{"formula": "MgO", "sg": "Fm-3m", "case": "Co on Mg's site, charge +1", "xc": "GGA-PBEsol", "isotropic on-site force constant of Co [eV/Å²]": 23.9}
{"formula": "3C-SiC", "sg": "F-43m", "case": "Co on C's site, charge +1, Co relaxed off the site, like an interstitial beside a vacancy", "xc": "HSE", "remark": "from a small supercell, whose images affect the defect strongly; rough, as a distortion around the defect is nearly unstable", "on-site IFC of Co (softest axis) [eV/Å²]": 11.3, "middle eigenvalue of the on-site force-constant matrix of Co [eV/Å²]": 23.0, "on-site spring constant k_max of cobalt in the direction of greatest stiffness [eV/Å²]": 23.0}
{"formula": "zinc-blende AlP", "sg": "F-43m", "case": "Co atom occupying an Al lattice site (Co_Al), q = -1, spin state 2S = 3", "xc": "GGA-PBEsol", "isotropic on-site force constant of Co [eV/Å²]": 10.7}